tetragonal CuZn2GaTe4 (I-42m, #121), temperature: 300, mass of: Ga, mass: 28.0
functional: Boltzmann equation in r2SCAN+rVV10, with Ga's mass set to 28
share of the lattice thermal conductivity that is tunnelling between modes at 300 K by the Boltzmann equation in r2SCAN, with one element's mass changed: 0.88 %
share of the heat-carrying phonons' scattering that is by four-phonon collisions at 300 K by the Boltzmann equation in r2SCAN, with one element's mass changed: 16.9 %
free path beyond which half of the heat is carried at 300 K by the Boltzmann equation in r2SCAN, with one element's mass changed: 196.9 nm
lattice thermal conductivity along a at 300 K by the Boltzmann equation in r2SCAN, with one element's mass changed: 12.71 W/(m K)
lattice thermal conductivity along b at 300 K by the Boltzmann equation in r2SCAN, with one element's mass changed: 12.71 W/(m K)
lattice thermal conductivity along c at 300 K by the Boltzmann equation in r2SCAN, with one element's mass changed: 12.75 W/(m K)

MgSn(BO3)2 (R-3)
functional: harmonic phonons in HSE06 (as a correction to r2SCAN's)
mean phonon frequency by HSE06: 559 cm⁻¹
zero-point energy by HSE06: 103.9 meV per atom
lowest phonon among the waves that double the cell (negative if imaginary) by HSE06: 97 cm⁻¹
highest phonon by HSE06: 1431 cm⁻¹

tetragonal CaZrV2O8 (I-4m2, #119)
functional: HSE
calculated least direct gap: 3.98 eV

Y3SbSe2 (Immm)
functional: r²SCAN
density: 5.83 g/cm³
energy above competing phases: 7 meV/atom
cohesive energy: 5.14 eV/atom
states at Fermi level: 0.42 per eV per atom

orthorhombic Cu2ZnInGaSe5 (C222_1, #20)
functional: HSE
frequency of the strongest infrared line in HSE06: 216 cm⁻¹
strength of the strongest infrared line in HSE06: 253 km/mol per formula unit
strength per volume of all the infrared lines in HSE06: 6.54 km/mol per Å³
share of the strongest infrared line in the strength of all, in HSE06: 17 %
highest vibration at Γ, without the longitudinal shift, in HSE06: 249 cm⁻¹

double perovskite Sr2YNbO6
functional: r²SCAN
energy of formation: -3.39 eV/atom

orthorhombic Bi2SiO5 (Cmc2_1, #36)
functional: r²SCAN
static permittivity: 35.8
measured: static permittivity 30 (orthorhombic)

monoclinic Ho2Mn2C3 (C2/m, #12)
functional: r2SCAN+DMFT at 600 K with a fixed double counting, paramagnetic, with an assumed rate for phonons
remark: with mostly assumed scattering
resistivity at 600 K by DMFT: 104 μΩ cm
Seebeck coefficient at 600 K by DMFT: -2.4 μV/K